First-principles data

compound  symmetry  case  theory  remark  result
the reaction H2* → 2 H* on Ru(0001) precovered with 1.3 dmpd per nm²  -  1.59 nm² cell, dmpd: 2,4-dimethylpentadienyl  optB88-vdW//rev-vdW-DF2  the same calculation in rev-vdW-DF2 missed its lab check on clean surfaces' barriers  reaction barrier measured from the adsorbed reactant 0.17 eV; reverse barrier referenced to the products adsorbed separately 0.71 eV; apparent activation energy relative to the gas-phase reactant -0.30 eV
the gas-phase reaction Mo(CO)5 + Si(OH)(NH2)3 → MoH(OSi(NH2)3)(CO)5  -  second reactant: a molecular model of a silanol on nitride; surface modeled: silicon nitride  ωB97M-V//ωB97X-D3(BJ)  -  Eckart tunnelling factor κ at 100 °C for the highest TS 2.6; Eckart tunnelling factor κ at 200 °C for the highest TS 1.8; Eckart tunnelling factor κ at 300 °C for the highest TS 1.5; Eckart tunnelling factor κ at 400 °C for the highest TS 1.3
AlMe3 adsorbed on α-cristobalite SiO2(101) with 4.9 NH2 per nm²  -  non-dissociative adsorption, θ = 0.61 nm⁻²  r2SCAN+rVV10  not checked against measurements; counts from the monomer, though the vapour can be largely dimers; the surface is metastable, as it has a lower form  adsorption energy, defined as E(adsorbate/surface) − E(surface) − E(free adsorbate) -1.53 eV
diamond cubic Si  Fd-3m  interstitial Os, charge 0, spin 1, about Td symmetry, nucleus: Si with 4 Si at 2.35 to 2.36 Å, 4.51 Å from the atom with the most spin, mean of 12 alike  PBEsol on HSE06 geometries  -  integrated spin magnetization in the atom's Voronoi volume 0.016 electrons
formation of 2 carbon adatoms from surface-bound C2 on the molybdenum (111) face  -  -  harmonic transition-state theory on optB88-vdW//rev-vdW-DF2  the same calculation in rev-vdW-DF2 missed its lab check on barriers  200 °C forward rate constant, log10(k/s⁻¹) -7.6; 300 °C forward rate constant, log10(k/s⁻¹) -4.0; 400 °C forward rate constant, log10(k/s⁻¹) -1.5; log10 of the reverse rate constant in s⁻¹ at 300 °C, per site at unit coverages 2.4
β-silicon nitride  P63/m, #176  Ti-vacancy pair (Ti_Si–Va_N), charge 0, spin 1/2, on the N site with 3 Si at a mean 1.73 Å, about Cs symmetry, nucleus: Si with 4 N at 1.71 to 1.74 Å, 3.17 Å from the atom with the most spin, mean of 2 alike  DFT-HSE06  the isotropic part lacks core polarization  ²⁹Si Fermi contact term -8.05 MHz; ²⁹Si anisotropic hyperfine parameter b (with A∥ = a + 2b) -0.43 MHz
gaseous CF3CF2CH3⁺  -  doublet, cation of: 1,1,1,2,2-pentafluoropropane  ωB97X-D3(BJ)  -  Hirshfeld group charge of CH3 0.24 e; lowest charge from Hirshfeld population analysis on any C site without bonds to H 0.24 e; most positive Hirshfeld partial charge on any carbon atom not bound to hydrogen 0.32 e; Hirshfeld charge on each F atom 0.04 e; CH3 group Hirshfeld spin population 0.08; lowest Hirshfeld spin population on one C atom that bears no H 0.20
interstitial O in amorphous In-Ga-Zn oxide (In:Ga:Zn = 2:3:1)  -  at a site where it rests at charge 0 as a peroxide ion, with O bonded to Ga at 1.95 Å, In at 2.11 Å, and O bonded to Ga at 2.09 Å, In at 2.17 Å, In at 2.27 Å, Fermi level at the conduction band minimum, against ½O2  DFT-r2SCAN  a learned potential made the glass; not checked against measurements, and a related check on crystals missed; a single hole may be bound too weakly; one site in one model; a lower form of another sort isn't counted  E_f (q = -1) 0.06 eV
calcium–lutetium neutral-atom pair in isolation  -  lowest electronic state found, classical scattering, repulsive part of the potential, vs. center-of-mass energy  scalar-relativistic PBE0  not checked against measurements  momentum-transfer cross section at 100 eV 4.27 Å²; momentum-transfer cross section at 300 eV 2.60 Å²; momentum-transfer cross section at 1000 eV 1.41 Å²; momentum-transfer cross section at 3000 eV 0.739 Å²
oxygen vacancy, low-density amorphous InGaZnO4, 5.24 g/cc  -  realization no. 7 of the 168-atom cell  HSE06 + transition-state theory with r2SCAN prefactors  a learned potential made the glass; not checked against measurements; corrected for the glass's own relaxation; a lower path may be missing  log10 of the defect diffusion coefficient in cm²/s at 100 °C, with the Fermi level at the CBM and trapping at charge 0 -24.2; log10 of the defect diffusion coefficient in cm²/s at 200 °C, with the Fermi level at the CBM and trapping at charge 0 -19.1; log10 of the defect diffusion coefficient in cm²/s at 300 °C, with the Fermi level at the CBM and trapping at charge 0 -15.7; log10 of the defect diffusion coefficient in cm²/s at 400 °C, with the Fermi level at the CBM and trapping at charge 0 -13.4
RuCp2 adsorbed on Ge(100)-(2×1), with one Cl on each dimer atom  -  non-dissociative adsorption, θ = 0.78 nm⁻²  r2SCAN+rVV10  the gap nearly closes, so it's sensitive to the cell and method  q_ads (Bader, net) 0.09 e; change in vacuum level on adsorption -0.41 eV
a free-standing (001) film of 6 cation layers cut from polar orthorhombic (Pca21) Hf0.5Zr0.5O2  -  polar axis c, Hf and Zr in alternate planes, 1×2 cell, with 2 × (OH⁻ added on the positive face and H⁺ added on the negative face), doped with 2 Y for Hf and 1 O vacancy per 53 Å² cell, dopants in the outermost cation layer at the polarization's negative face  PBEsol on r2SCAN+rVV10 geometries  the same calculation in r2SCAN+rVV10 missed its lab check; the doped film is only metastable with the dopants in the middle; includes a lasting rearrangement of the host with the dopants in the middle  energy change on moving Y from the middle of the film to this layer (negative if favorable) -0.332 eV per Y
reactant complex of the gas-phase reaction HfCpCl3 + Si(OH)(CH3)(OSiH3)2 → Hf(OSi(CH3)(OSiH3)2)CpCl2 + HCl  -  singlet; second reactant: a molecular model of a silanol beside a methyl; surface modeled: a low-k organosilicate  PBE0-D3(BJ)//ωB97X-D3(BJ)  not checked against measurements  enthalpy minus the summed enthalpies of the isolated reactants, all at 298 K -58.4 kJ mol⁻¹
4H-SiC  P63mc  Cd on Si's site, on the 2b site with 4 C neighbours at a mean 1.89 Å  r2SCAN with HSE06 band edges  -  zero-phonon line energy E_ZPL for capture of a hole by the defect with charge -2 1.63 eV; reorganization energy for hole capture by the q = -2 defect 0.24 eV; ⟨ħω⟩ (h⁺ capture, initial q = -2) 80 meV; Huang–Rhys factor (lower bound) for hole capture in the -2 charge state 3.0; classical hole capture barrier from the configuration coordinate diagram (initial charge -2) 1.98 eV; FWHM at 300 K of the luminescence from hole capture by a centre of charge -2 0.34 eV
MnP-type RhSi(001), Si termination, smooth bare surface  -  terminated with the top layer 0.93 Å above the next ((Rh)) layer, (1×1) surface cell  LAK + Boltzmann transport  the same calculation in r2SCAN missed its lab check on pure metals  diffuse scattering fraction 1 - p (0 for specular scattering) 0.253; direction-averaged (ρ − ρ_bulk)·d per surface of a thick film 36.01 μΩ cm nm; resistivity size-effect coefficient per surface, Δρ × t, thick-film limit, transport along [010] 4.15 μΩ cm nm; resistivity size-effect coefficient per surface, Δρ × t, thick-film limit, transport along [100] 67.88 μΩ cm nm; diffuse scattering fraction 1 - p before relaxation (0 for specular scattering) 0.323; resistivity size-effect coefficient per surface, Δρ × t, thick-film limit, diffuse limit (p = 0) 142.39 μΩ cm nm
a free-standing (010) film of 6 cation layers cut from monoclinic (P21/c) Hf0.5Zr0.5O2  -  Hf and Zr in alternate planes, bare  one-shot HSE06 on r2SCAN+rVV10 orbitals and geometries  not checked against measurements; the k-mesh can miss a band edge  electron affinity (EA) based on the bulk conduction band edge, averaged over the top and bottom surfaces 3.45 eV